Computed values

BEEF-vdW gives Mg3Cd3S4Se2 in P4mm a mean electron effective mass of 0.28 m_e.

DFT (LDA) gives GaBP2 in P-4m2 ([100] axis strained uniaxially by +0.8%) a volume of 15 Å³/atom.

DFT (r2SCAN) gives BaTiAs2 in P63/mmc (+3.6% biaxial strain parallel to (0001), zero out-of-plane strain) (remark: without LO-TO splitting) a highest zone-center phonon frequency of 231 cm-1.

DFT-PBEsol gives BeZn2STe2 in P63mc (+3% biaxial strain parallel to (11-20), zero out-of-plane strain) a lowest optical phonon at the zone centre (negative if imaginary) of 29.90 cm⁻¹.